Within r2SCAN+rVV10 on rescaled rev-vdW-DF2 geometries, atomic P on the Rh(100) surface (1.7 P atoms/nm², most stable site) (remark: the same calculation in rev-vdW-DF2 missed its lab check on pure metals) is found to have an adsorption energy (P taken from gaseous PH3 minus 3/2 H2, negative if exothermic) of -3.12 eV. An O atom (bonded to 1 Ga and 3 Zn at 1.91 to 2.06 Å) in In-Ga-Zn oxide (amorphous, 2:1:2 metal atomic ratio) (non-defective cell, melt-quench realization 5) was studied in DFT (r2SCAN) (remark: such values missed their lab check; a learned potential made the glass; the sign means little, as η is near 1), where its quadrupole coupling C_Q of ¹⁷O equals 3.14 MHz and its field-gradient asymmetry η equals 1. A C atom (in C6H18SbSi2Zn; bonded to 3 H and Si; one of 6 alike) of the adsorbed product of the step O-ZnCl* + Sb(SiMe3)3 → O-Zn(Sb(SiMe3)2)* + SiMe3Cl (earlier: ZnCl2 binds at O-H and loses Cl as HCl) on hydroxylated α-cristobalite SiO<sub>2</sub>(101) (single silanols, 4.9 OH/nm²) (adsorbed at a surface density of 0.61 × 10¹⁴ per cm²) was studied in r2SCAN on r2SCAN+rVV10 geometries (remark: the product may have lower forms; less sure, as electrons probably drifted into a level that the hole pulls down), where its Bader charge of C (with the core hole, counting its charge) equals -1.37 e and its adsorbate's gain of Bader electrons with the core hole (which overstates the charge transfer) equals 0.08. Within PBEsol on HSE06 geometries, a Be-on-Ga substitution (Be<sub>Ga</sub>) in wurtzite gallium mononitride (P6<sub>3</sub>mc) (charge 0, spin 1/2, about C3v symmetry, nucleus: Ga with 4 N at 1.93 to 1.95 Å, 1.94 Å from the atom with the most spin, mean of 3 alike) is found to have a quadrupole coupling eQVzz/h of ⁶⁹Ga of 12.2 MHz and a net spin on the atom (in its Voronoi cell) of -0.001 electrons. Within HSE06 (relaxed in HSE06), hydrogen interstitial (H_i) in amorphous In-Hf oxide with In:Hf = 5:1 (over 16 sampled electron-trap-capable sites, E<sub>C</sub> − E<sub>F</sub> = 0 eV) (remark: a learned potential made the glass; not checked against measurements) is found to have a share of sites whose stable charge is +1 of 100 %. Within LAK on r2SCAN geometries, an O atom (bonded to 1 In and 2 Ga; to 1 In, 2 Ga and 1 Zn without the defect; 2.75 Å from the defect) at interstitial H (charge +1; as a hydroxyl; nearest metals Ga at 2.3 Å, Ga at 2.6 Å, In at 2.8 Å, Zn at 2.9 Å and In at 3.0 Å) in melt-quenched amorphous InGaZnO<sub>4</sub> (quench rate 3 K/ps) (remark: such values missed their lab check; a learned potential made the glass; includes a lasting rearrangement of the glass; the sign means little, as η is near 1) is found to have a quadrupole coupling C_Q of ¹⁷O of 4.19 MHz. An O atom (bonded to 2 In and 1 Ga; 3.77 Å from the defect) at interstitial H (charge +1; as a hydroxyl; nearest metals Ga at 2.4 Å, Ga at 2.5 Å, In at 2.5 Å, Ga at 2.6 Å and In at 2.8 Å) in a-In-Ga-O (cation ratio In:Ga = 1:2) was studied in LAK on r2SCAN geometries (remark: such values missed their lab check; a learned potential made the glass), where its quadrupole coupling C_Q of ¹⁷O equals 3.98 MHz. An O atom (bonded to 3 Ga; 1.86 Å from the defect) at interstitial H (charge +1; as a hydroxyl; nearest metals Ga at 2.5 Å, Ga at 2.5 Å, Ga at 2.7 Å, Ga at 2.9 Å and Ga at 3.1 Å) in Ga<sub>2</sub>O<sub>3</sub> in the amorphous state was studied in DFT (r2SCAN) (remark: not checked against measurements; a learned potential made the glass; without the cell's charged background, about 0.2 eV higher per unit of positive charge; with the core hole its sign may differ), where its initial-state O 1s binding-energy shift (relative to its element's mean in the defect-free film) equals 0.17 eV and its initial-state O 1s binding-energy shift (relative to the same atom without the defect) equals 0.35 eV. The band of the bend of CH bonded to two C and Ru (mixed with the C-C stretch of CH bonded to two C and Ru; the 2nd highest in wavenumber of 5 such; 2 modes per cell) at the reacting site after the step O-H* + RuCp2 → O-Ru(C5H5)* + CpH on hydroxylated α-Al<sub>2</sub>O<sub>3</sub>(0001) (15.3 bridging OH/nm²) (simulation cell of 1.4 nm²) was studied in DFT-PBEsol (remark: not checked against measurements; the product may have lower forms; rough, from few k-points), where its infrared intensity (per cell, summed over both in-plane directions) equals 10 km/mol. the reactant-side complex (gas-phase oxidative addition, RhCl(PF3) + HBr → RhHBrCl(PF3)) (spin triplet) was studied in r2SCAN-D4//ωB97X-D3(BJ) (remark: not checked against measurements), where its enthalpy at 298 K relative to the separated reactants equals -57.0 kJ/mol. the gas-phase oxidative addition Rh(C2H4)Cp + GeH4 → RhH(C2H4)(GeH3)Cp was studied in PW6B95-D3(BJ)//ωB97X-D3(BJ) (remark: the same calculation in ωB97M-V missed its lab check on transition metals' reaction enthalpies), where its reaction enthalpy at 298 K equals -155.9 kJ/mol. Within DFT (r2SCAN), a Mg-on-Zr substitution (Mg<sub>Zr</sub>) in monoclinic zirconium oxide (q = -2, point group C1) is found to have a mean distance from Mg to 2 O neighbours (for the defect's Mg) of 2.058 Å and a net spin moment of 0 μB. An O atom (bonded to 1 Ga and 2 Zn; 3.23 Å from the defect) at interstitial H (charge -1; as a hydroxyl; nearest metals Ga at 2.4 Å, Ga at 2.5 Å, Ga at 2.6 Å, Ga at 2.8 Å and Zn at 3.0 Å) in a-Ga-Zn-O (cation ratio Ga:Zn = 2:1) was studied in HSE06 on r2SCAN geometries (remark: such values missed their lab check; a learned potential made the glass; metals trap two of the electrons; includes a lasting rearrangement of the glass; the sign means little, as η is near 1), where its quadrupole coupling C_Q of ¹⁷O equals -4.41 MHz. A Hg-on-Ga substitution (Hg<sub>Ga</sub>) in 3C-gallium monophosphide (charge 0, spin 1/2, about Cs symmetry, nucleus: Ga with 4 P at 2.34 to 2.37 Å, 2.34 Å from the atom with the most spin, mean of 2 alike) was studied in DD-PBE0 on HSE06 geometries (remark: probably depends on the cell's size; sensitive to the k-mesh), where its net spin on the atom (in its Voronoi cell) equals 0.004 electrons. Within r2SCAN+rVV10, the reaction Si-Si + H2S → Si-SH + H-Si of one molecule with one Si-Si bond in hydrogenated amorphous silicon carbide (SiC:H) with 42% H (modelled as Si40C44H60) (at one 2.47 Å bond picked as typical, with the attacked Si bonded to 3 C and 1 Si, and the leaving Si to 3 C and 1 Si at angles of 101°, 110° and 119° to the bond) (remark: barely checked against measurements; the glass is a bond-switching model; probably about 0.2 eV too low, to judge by coupled cluster on molecules) is found to have a transition-state energy (relative to the free gas and the empty glass) of 2.66 eV and an activation barrier (from the molecule's lowest state beside the bond) of 0.58 eV. Within LAK on r2SCAN geometries, AlN (P63mc) at a doping level of 3.0×10²¹ cm⁻³ (6.25% substitution of Al by C) (periodic array of neutral dopants, undoped r2SCAN lattice, site symmetry m, no SOC) (remark: not checked against measurements) is found to have a calculated mean energy of the lowest majority-spin impurity band in the gap (above the valence band edge) of 0.61 eV, a calculated bottom of the lowest majority-spin impurity band in the gap (above the valence band edge) of 0.25 eV, a calculated top of the lowest majority-spin impurity band in the gap (above the valence band edge) of 0.80 eV, a filling of the lowest majority-spin impurity band in the gap of 100 %, a share on C of the lowest majority-spin impurity band in the gap of 3 % and a share on C's neighbors of the lowest majority-spin impurity band in the gap of 68 %. the decomposition of Si<sub>2</sub>Cl<sub>6</sub>* to SiCl<sub>2</sub>SiCl<sub>3</sub>* + Cl* over silicon-terminated TaSi<sub>2</sub>(10-12) with preadsorbed fluorine (15.7 atoms/nm²) (A = 1.53 nm²) was studied in harmonic transition-state theory on RPBE//rev-vdW-DF2 (remark: the layer has a lower arrangement that the search missed; the barrier may be far too high, as the path may not begin at the reactant's lowest pose; the surface itself rearranges; counts from the reactant's rearranged layer; the top may be too high, as its layer is in a higher form than the reactant's; the search may have missed a lower arrangement of the layer; may include a further rebuilding of the surface; no saddle was found on the path; may be too fast, as any rise to the separated fragments isn't counted), where its log10 of the reaction probability per collision from the gas (300 °C, if the layer doesn't block it) equals -29.2. interstitially incorporated Bi in amorphous Ta<sub>4</sub>N<sub>5</sub> (starting positions at the largest voids, after relaxation, mean over sites) was studied in DFT (r2SCAN) (remark: not checked against measurements; a learned potential made the glass; an estimate, as the glass settled further at some sites), where its solution energy (against bulk Bi) equals 2.29 eV. tetragonal (P42/nmc) ZrO2 with Ga on 6.25% of the cation sites and compensating vacancies on 1.56% of the O sites (clamped to the polar phase's (111) plane at -2% biaxial strain, in its own lowest orientation, one quasi-random Zr30Ga2O63 cell) was studied in r2SCAN+rVV10 (remark: this method missed its lab check), where its energy relative to the antipolar Pbca film equals -31.4 meV per formula unit. gaseous Mo((CH3)3CNH)((CH3)3CN)(N(CH3)2)2(OSiH3) was studied in ωB97X-D3(BJ), where its dipole moment equals 4.71 D. Within DFT-PBEsol, an isolated Nb adatom on Ag(111) (remark: the same calculation in r2SCAN+rVV10 missed its lab check on barriers) is found to have a hopping diffusion barrier in the easiest direction of 0.021 eV. A Pd-on-Nb substitution (Pd<sub>Nb</sub>) in niobium(III) nitride (NbN) (P-6m2) was studied in PBEsol on r2SCAN geometries (remark: not checked against measurements), where its solution energy (against bulk Pd and bulk Nb) equals 3.85 eV. A free-standing 1.08 nm thick (001) film of Al3Zr (I4/mmm) (D023 structure, 7 atomic layers, both faces Al-terminated and cut 2.14 Å above the next Al/Zr layer, 300 K, current along [010]) was studied in DFT (r2SCAN) (remark: not checked against measurements), where its ballistic conductance per width (Fermi level shifted by -0.2 eV) equals 8.20 G₀/nm, its ballistic conductance per width (Fermi level shifted by -0.1 eV) equals 8.36 G₀/nm, its ballistic conductance per width (Fermi level shifted by +0.1 eV) equals 7.13 G₀/nm and its ballistic conductance per width (Fermi level shifted by +0.2 eV) equals 7.13 G₀/nm. An O atom (neighbours Ga at 1.81 Å (which has 4 O), Ga at 2.03 Å (6 O), In at 2.20 Å (5 O)) in amorphous In-Ga oxide (In:Ga = 1:5) (defect-free, quenched sample 1, 1 eV broadening, energy scale calibrated to ZnO's measured peak) was studied in r2SCAN with half a core hole (remark: such values missed their lab check; a learned potential made the glass), where its onset of the O K-edge absorption (where the cross-section reaches 0.25 Mb) equals 532.13 eV, its centroid of the O K-edge absorption (over 528 to 548 eV) equals 539.04 eV, its peak energy of the O K-edge absorption (1st of 3 peaks) equals 535.2 eV, its peak energy of the O K-edge absorption (2nd of 3 peaks) equals 539.2 eV and its peak energy of the O K-edge absorption (3rd of 3 peaks) equals 543.2 eV. A Ga atom (bonded to 4 O; 3.54 Å from the defect) at an O vacancy holding two H (charge +2; as one H on metal and a hydroxyl; the missing O was bonded to 4 In; nearest metals In at 2.1 Å, In at 2.3 Å, In at 2.3 Å, In at 2.6 Å and Ga at 3.5 Å) in amorphous In-Ga-Zn oxide (In:Ga:Zn = 3:1:2) was studied in DFT (r2SCAN) (remark: such values missed their lab check; a learned potential made the glass), where its quadrupole coupling C_Q of ⁷¹Ga equals 24.1 MHz and its field-gradient asymmetry η equals 0.16. Within rev-vdW-DF2//r2SCAN+rVV10, the ligand transfer F* + SiCl3(CH3) → Cl* + SiFCl2(CH3), which hands Cl to a top Al atom (originally bonded to 5 F) on surface site with coordination number 5 on α-AlF<sub>3</sub>(01-12) (cell area 1.92 nm²) (remark: not checked against measurements; the ligand ends on another atom) is found to have a reaction energy (from the separated reactants to the separated products) of -0.12 eV and a desorption energy of the gaseous product of 0.38 eV. Within HSE06 on r2SCAN geometries, an O atom (bonded to 4 In; 3.52 Å from the defect) at an O vacancy holding one H (charge -1; as H on metal; the missing O was bonded to 4 In; nearest metals In at 1.8 Å, In at 1.9 Å, In at 2.1 Å, In at 2.8 Å and Ga at 3.7 Å) in In-Ga-Zn oxide (amorphous, 5:1:3 metal atomic ratio) (remark: such values missed their lab check; a learned potential made the glass; it may ionize in a larger cell; metals trap two of the electrons, and in HSE06 such forms are almost never as stable as charge +1) is found to have a quadrupole coupling C_Q of ¹⁷O of -3.57 MHz. Within DFT-PBEsol, randomly distributed Al vacancies in platinum dialuminide (PtAl<sub>2</sub>) (Fm-3m) (9% of Al sites, equivalent to 5.8 per 100 total lattice sites) (remark: the lattice partly rebuilt itself on relaxing; a cell changed shape, which a film might not allow) is found to have a shortest distance from Pt to the nearest Pt of 2.71 Å, a shortest distance from Pt to the nearest Al of 2.42 Å and a shortest distance from Al to the nearest Al of 2.60 Å. The band of the scissor of GeH2 bonded to Ge and Si (one mode per cell) at the reacting site after the step Ge2H6(g) → Ge2H5* + H* (at two bonded surface atoms (bare Si and bare Si)) on otherwise H-covered Si(110) (1.3 nm² cell) was studied in DFT-PBEsol (remark: not checked against measurements; the product may have lower forms), where its infrared intensity (per cell, field normal to the surface) equals 5.5 km/mol. Within r2SCAN on HSE06 geometries, a Sc-on-Hf substitution (Sc<sub>Hf</sub>) in ferroelectric orthorhombic hafnium dioxide (charge +1, spin 1, about C1 symmetry, nucleus: O with 3 Hf at 2.03 to 2.23 Å, 2.57 Å from the atom with the most spin) (remark: a lower, rearranged state exists; the electron may be partly the host's own; in a test radical the isotropic part was over 25% off the all-electron value) is found to have an isotropic ¹⁷O hyperfine coupling a of -9.83 MHz and an axial ¹⁷O hyperfine coupling b (A∥ = a + 2b) of -9.76 MHz. A Zn atom (bonded to 4 O; 3.57 Å from the defect) (the higher in coupling of 2 such) at an O vacancy (charge 0; the missing O was bonded to 1 In and 3 Zn; nearest metals Zn at 1.7 Å, Zn at 1.7 Å, Zn at 1.7 Å, In at 2.5 Å and In at 3.4 Å) in a-In-Zn-O (cation ratio In:Zn = 1:5) was studied in LAK on r2SCAN geometries (remark: such values missed their lab check; a learned potential made the glass), where its quadrupole coupling C_Q of ⁶⁷Zn equals 34.0 MHz. Within harmonic transition-state theory on optB88-vdW//rev-vdW-DF2, the reaction MoH2(EtCp)2* → MoH2(cyclo[C(CH2CH2)CHCHCHCH])(EtCp)* + H* on Mo(110) precovered with 9.1 O per nm² (1.75 nm² cell) (remark: the same calculation in rev-vdW-DF2 missed its lab check on clean surfaces' barriers; may be too fast, as any rise to the separated fragments isn't counted) is found to have a log10 of the reaction probability per collision from the gas (300 °C, if the layer doesn't block it) of 0.0.